Simulation summary

F on a 3-fold site in a 4.6 nm HfO$_2$ film over a 1.6 nm SiO$_2$ interfacial layer with a +0.4 V dipole layer / VASP (PBEsol, Makov-Payne) / E$_{binding}$ 0.000 eV / log10 ΔV$_T$ [mV] -0.213 / log10(J$_{gate}$ in A/cm2) -6.10 / common logarithm of the RTN level in µV 2.54